Computed values

- Au4Sn3Bi in Cmmm: DFT-r2SCAN width of the energy range where the principal components of Re ε differ in sign 0.00 eV, average interband contribution to Im(ε) in the 800–2500 nm range 37
- RhCoSc2 in P4/mmm, tetragonal: DFT-r2SCAN magnitude of e²qQ/h at the Co site 4.60 MHz, highest-frequency Co NQR line 0.986 MHz, principal component of the electric field gradient at the rhodium site -0.03 ×10²¹ V/m²
- CoNb2Ge in P21/m, monoclinic: DFT-r2SCAN average Bader volume of Nb 14.8 Å3, average Bader volume of Co 14.9 Å3, average Bader volume of Ge 17.9 Å3
- TiHf2ScN4 in P2/m, monoclinic: DFT-r2SCAN ΔE_f -1.99 eV/atom
- NpFeO4 in P21/c, monoclinic: r2SCAN+U average Bader volume of Fe 9.7 Å3, average Bader volume of Np 14.1 Å3, average Bader volume of O 13.5 Å3
- Sn3CuBa2 in Fmmm, orthorhombic: DFT-r2SCAN resistivity–mean free path product along the worst axis 195 ×10⁻¹⁶ Ω m²
- NpY2Rb2O6 in C2/m, monoclinic: DFT-r2SCAN average electron effective mass 10.00 m0
- RuFe3Sc2 in R-3m, rhombohedral: DFT-r2SCAN unscreened intraband plasma energy 3.36 eV, smallest principal value of unscreened ħω_p 3.06 eV, ħω of the lowest plasmon 9.35 eV, plasmonic quality factor −ε_1/ε_2 at 633 nm 0.27, fraction of incident sunlight absorbed by an opaque specimen 40 %, luminous transmittance T_lum for a 10 nm thin film 21 %
- Li2GeWO6 in R3, rhombohedral: DFT-HSE06 calculated smallest direct gap 4.36 eV, calculated band gap with SOC 4.27 eV, calculated lowest direct energy gap with spin–orbit effects 4.29 eV
- HfFeCo2B in P4/mmm: DFT-r2SCAN ε_2 at 3 eV excluding the intraband (Drude) term 19, ε_2 at 5 eV excluding the intraband (Drude) term 11
- TlSnVBr6 in P312: r2SCAN+U+rVV10 average Bader volume of Tl 32.5 Å3, average Bader volume of Sn 19.7 Å3, average Bader volume of V 11.6 Å3, average Bader volume of Br 38.0 Å3
- Cu3LiRb2F12 in R-3m, rhombohedral: DFT-r2SCAN calculated energy gap 0.98 eV
- Ti2VB6 in P6/mmm: DFT-r2SCAN magnitude of e²qQ/h at the V site 3.46 MHz, highest-frequency V NQR line 0.741 MHz, principal component of the electric field gradient at the boron site 0.30 ×10²¹ V/m², η_Q(B) 0.95, magnitude of e²qQ/h at the B site 0.290 MHz, highest-frequency B NQR line 0.166 MHz
- C12H12CdI2N2 in C2/c: r2SCAN+rVV10 calculated energy gap 2.55 eV
- ScCa2SbO6 in C2/m, monoclinic: DFT-r2SCAN stiffness matrix element C11 288 GPa, stiffness matrix element C12 82.7 GPa, stiffness matrix element C13 121 GPa, stiffness matrix element C22 290 GPa, stiffness matrix element C23 104 GPa, stiffness matrix element C33 296 GPa
- Sn3Ru4Nb in I4/mmm, tetragonal: DFT-r2SCAN D(E_F) with spin-orbit interaction 0.33 per eV per atom